First-principles data

Q: What does r2SCAN give for BNi$_{2}$Pd (Cmcm)?
A: The bulk modulus K is 227 GPa.

Task: estimate the HSE06 result for AgCu6VMo5O24 (P1).
Answer: max abs(m) in Cu atomic spheres 0.78 μ_B

Task: estimate the r²SCAN+rVV10 result for C$_{16}$H$_{12}$Cl$_{4}$N$_{2}$O$_{2}$ (C2/c).
Answer: m$_{e}$* at 8° from the ab-plane normal 1.5 m_e, electron m* at 8° relative to the a axis 2.2 m_e and electron effective mass m$_{e}$* along the b direction 2.4 m_e

Task: estimate the r2SCAN result for Ge$_{2}$Pt$_{3}$Si$_{2}$ (C2/m).
Answer: CIELAB lightness 79, a* value -2, CIELAB yellow-blue coordinate b* 5 and colour coordinate C* (CIELAB) 5

Task: estimate the r2SCAN result for Co$_{2}$PdSn$_{4}$ (R-3m).
Answer: electronic density of states at the Fermi level N(E$_{F}$) 0.53 per eV per atom

Q: What does r2SCAN give for N$_{4}$TaZr$_{3}$ (R-3m)?
A: The CIELAB lightness is 96, the a* value is 0.00, the CIELAB yellow-blue coordinate b* is 6 and the colour coordinate C* (CIELAB) is 6.

Q: What does HSE06 give for CaCs$_{4}$O$_{12}$U$_{3}$ (Im-3m)?
A: The computed band gap in the presence of spin-orbit coupling is 2.92 eV.

Task: estimate the r2SCAN result for Au$_{3}$GePd$_{12}$ (P4/mmm).
Answer: ⟨q$_{Bader}$⟩(Pd) 0.00 e, ⟨q$_{Bader}$⟩(Au) -0.16 e and ⟨q$_{Bader}$⟩(Ge) 0.53 e

Task: estimate the r2SCAN result for CdF$_{6}$LiZn (P4$_{2}$nm).
Answer: mean atomic volume 12 Å³ per atom

Q: What does r2SCAN give for Sr2Mg12In7 (P-3)?
A: The electronic density of states at the Fermi level N(E$_{F}$) is 0.48 per eV per atom.

Task: estimate the r2SCAN result for Y3RhAg (C2/m).
Answer: mean Bader atomic volume of yttrium 18.9 Å³, mean Bader atomic volume of rhodium 32.2 Å³ and mean Bader atomic volume of silver 34.2 Å³

Task: estimate the HSE06 result for Y$_{2}$(CO$_{3}$)$_{2}$(C$_{2}$O$_{4}$)·2H$_{2}$O (Cmcm).
Answer: computed band gap 5.4 eV

Q: What does r2SCAN give for Al$_{4}$Ca$_{2}$Pd$_{3}$Pt (P-4m2)?
A: The Ca-3d N(E$_{F}$) per eV per Ca atom is 0.39, the Pd-4d N(E$_{F}$) per eV per Pd atom is 0.22, the Pt-5d N(E$_{F}$) per eV per Pt atom is 0.31 and the Al-3p N(E$_{F}$) per eV per Al atom is 0.53.

Task: estimate the r2SCAN result for CeIr2Si (I41/amd).
Answer: imaginary part of the interband dielectric function at 3 eV 17 and imaginary part of the interband dielectric function at 5 eV 8.1

Q: What does r²SCAN + spin-orbit coupling give for C$_{22}$H$_{26}$CuF$_{6}$N$_{6}$O$_{2}$Si (P-1)?
A: The m$_{L}$(Cu) with the spin axis along [−0.31 −0.59 1] is 0.021 μ_B and the m$_{L}$(Cu) with the spin axis along [1 −0.25 −0.03] is 0.022 μ_B.

Q: What does r2SCAN give for CuTi$_{2}$V (P4/mmm)?
A: The magnetization M is 0.2 μB per atom.